Computed values

- Lu4SnN2S (P-6m2), on the lattice of Sc4SnN2S: HSE06 hybrid DFT density of states within about 0.2 eV of the Fermi level 0.211 states/eV per atom
- CaYSeS (R3m), +1.2% shear strain between [0001] and [1-100]: HSE06 hybrid DFT density of states within about 0.2 eV of the Fermi level 0.306 states/eV per atom, mean Fermi velocity 6.915 10⁵ m/s, energy relative to the unstrained cell 0.624 meV/atom, shear stress 0.726 GPa
- intermetallic TiRh2 (Cmmm), biaxially strained by +0.5% in the (001) plane: BEEF-vdW density of states within about 0.2 eV of the Fermi level 0.734 states/eV per atom, energy relative to the unstrained cell 0.541 meV/atom, mean in-plane stress, positive in tension 1.411 GPa
- intermetallic Cd2PtAg (Pmmm), constrained to the Mg2PtAg lattice: LDA (VWN) density of states within about 0.2 eV of the Fermi level 0.308 states/eV per atom, mean Fermi velocity 9.562 10⁵ m/s
- NiSiGe (F-43m): optB88-vdW density of states within about 0.2 eV of the Fermi level 0.354 states/eV per atom, mean Fermi velocity 7.759 10⁵ m/s, shear modulus (Hill average) 33.62 GPa, Young's modulus (Hill average) 91.90 GPa, elastic constant C11 152.6 GPa, elastic constant C12 95.85 GPa
- Mo3PtGeSi3 (P4mm), on the lattice of Ru3PtGeSi3: r2SCAN meta-GGA density of states within about 0.2 eV of the Fermi level 0.668 states/eV per atom
- intermetallic Li2AgSn (Fm-3m): r2SCAN meta-GGA density of states within about 0.2 eV of the Fermi level 0.277 states/eV per atom, mean Fermi velocity 10.96 10⁵ m/s, Drude plasma energy (mean over directions) 7.154 eV, resistivity times mean free path, ρλ (mean over directions) 10.54 10⁻¹⁶ Ω m²
- scandium copper silicide ScCuSi (P63/mmc): r2SCAN-L density of states within about 0.2 eV of the Fermi level 0.406 states/eV per atom
- CrSi2-type TaGe2: HSEsol density of states within about 0.2 eV of the Fermi level 0.306 states/eV per atom
- intermetallic TiIrRhPb (I-4m2): vdW-DF3-opt2 density of states within about 0.2 eV of the Fermi level 0.509 states/eV per atom, mean Fermi velocity 2.470 10⁵ m/s
- IrCuAl2 (Cmme): DFT-LDA density of states within about 0.2 eV of the Fermi level 0.085 states/eV per atom
- Ti3ZnN (Pm-3m): r2SCAN meta-GGA density of states within about 0.2 eV of the Fermi level 0.627 states/eV per atom, Drude plasma energy (mean over directions) 3.135 eV, resistivity times mean free path, ρλ (mean over directions) 14.86 10⁻¹⁶ Ω m²
- intermetallic InPd (P63/mmc), constrained to the InCu lattice: HSE03 density of states within about 0.2 eV of the Fermi level 0.290 states/eV per atom, mean Fermi velocity 10.50 10⁵ m/s
- intermetallic WAgGa (P4/nmm): r2SCAN meta-GGA density of states within about 0.2 eV of the Fermi level 0.295 states/eV per atom, Drude plasma energy (mean over directions) 3.108 eV, Drude plasma energy (in the basal plane) 3.409 eV, Drude plasma energy (along c) 2.396 eV, resistivity times mean free path, ρλ (mean over directions) 28.31 10⁻¹⁶ Ω m², resistivity times mean free path, ρλ (in the basal plane) 25.58 10⁻¹⁶ Ω m²
- Ga4AlP2Bi3 (R3m): DFT (PBEsol) density of states within about 0.2 eV of the Fermi level 0.117 states/eV per atom
- calcium indium nitride CaInN (P4/nmm): DFT (PBEsol) density of states within about 0.2 eV of the Fermi level 0.125 states/eV per atom, shear modulus (Hill average) 43.88 GPa, Young's modulus (Hill average) 110.5 GPa, elastic constant C11 121.9 GPa, elastic constant C12 45.23 GPa, elastic constant C13 47.34 GPa
- In3BN2As2 (Cm), constrained to the Ga3BN2As2 lattice: DFT (PBEsol) density of states within about 0.2 eV of the Fermi level 0.152 states/eV per atom
- intermetallic MnRu2Bi (Fm-3m): HISS density of states within about 0.2 eV of the Fermi level 0.255 states/eV per atom, spin polarisation near the Fermi level 36.84 %, largest spin moment on one atom 4.341 μB
- WAl2 (Cmcm), at 1.5 GPa: optB86b-vdW density of states within about 0.2 eV of the Fermi level 0.263 states/eV per atom
- intermetallic YZrSn (P4/nmm), constrained to the YZrBi lattice: optB88-vdW density of states within about 0.2 eV of the Fermi level 0.817 states/eV per atom
- intermetallic ScPt2Ga (I4/mmm): r2SCAN meta-GGA density of states within about 0.2 eV of the Fermi level 0.266 states/eV per atom, mean Fermi velocity 3.461 10⁵ m/s, Drude plasma energy (mean over directions) 2.426 eV, Drude plasma energy (in the basal plane) 2.124 eV, Drude plasma energy (along c) 2.938 eV, resistivity times mean free path, ρλ (mean over directions) 45.83 10⁻¹⁶ Ω m²
- V4CN3 (Cmm2), constrained to the Ta4CN3 lattice: DFT (PBEsol) density of states within about 0.2 eV of the Fermi level 0.779 states/eV per atom
- intermetallic Ta5Cr (C2/m): TM density of states within about 0.2 eV of the Fermi level 1.197 states/eV per atom
- intermetallic TaW3Ag2 (Cmmm): r2SCAN meta-GGA density of states within about 0.2 eV of the Fermi level 0.591 states/eV per atom, Drude plasma energy (mean over directions) 5.491 eV, resistivity times mean free path, ρλ (mean over directions) 10.18 10⁻¹⁶ Ω m²